{"formula": "EuPtSbO6", "sg": "P-31c", "xc": "r²SCAN", "net magnetization [T]": 0.59}